Task: estimate the HSE06 hybrid DFT result for hexagonal MoNi2 [P6/mmm].
Answer: electronic DOS in a window of about ±0.2 eV centered on the Fermi energy 0.511 states/eV per atom and Fermi velocity averaged over the Fermi surface 6.941 10⁵ m/s

Task: estimate the r2SCAN meta-GGA result for MgZr3Pt2PdAl2 [Amm2].
Answer: electronic DOS in a window of about ±0.2 eV centered on the Fermi energy 0.462 states/eV per atom

Q: What does GGA-PBEsol give for orthorhombic AlSiTi [Cmcm]?
A: The electronic DOS in a window of about ±0.2 eV centered on the Fermi energy is 0.453 states/eV per atom, the Hill-averaged shear modulus GH is 95.10 GPa, the isotropic Young's modulus in the Voigt–Reuss–Hill (VRH) scheme is 228.8 GPa, the orientationally averaged unscreened plasma frequency is 4.308 eV, the direction-averaged ρλ is 14.66 10⁻¹⁶ Ω m² and the VRH Poisson's ratio is 0.203.

Task: estimate the HSE06 hybrid DFT result for orthorhombic AgNiSrZn2 [Cmcm].
Answer: electronic DOS in a window of about ±0.2 eV centered on the Fermi energy 0.408 states/eV per atom

Task: estimate the optPBE-vdW result for orthorhombic CoCuSn8 [C222].
Answer: electronic DOS in a window of about ±0.2 eV centered on the Fermi energy 0.452 states/eV per atom

Task: estimate the TM result for tetragonal Ag3Ni2Rh [P4/mmm].
Answer: electronic DOS in a window of about ±0.2 eV centered on the Fermi energy 1.182 states/eV per atom, near-EF spin polarization -60.30 % and maximum site-projected spin moment 0.709 μB

Task: estimate the HSE06 hybrid DFT result for TaIr2Cu [I4/mmm] (-1.6% biaxial strain in the (001) plane).
Answer: electronic DOS in a window of about ±0.2 eV centered on the Fermi energy 0.344 states/eV per atom, Fermi velocity averaged over the Fermi surface 7.476 10⁵ m/s, total energy per atom referenced to zero strain 5.809 meV/atom and average in-plane stress (tensile positive) -4.222 GPa

Q: What does r2SCAN meta-GGA give for C49 Ge2Hf (+2% strain along [001], no Poisson relaxation)?
A: The electronic DOS in a window of about ±0.2 eV centered on the Fermi energy is 0.258 states/eV per atom, the total energy per atom referenced to zero strain is 5.102 meV/atom and the uniaxial stress σ (positive in tension) is 4.488 GPa.